r²SCAN+rVV10 gives Ba2TeI2 in P-3m1 an energy spacing of the two uppermost valence bands of 0.00 eV.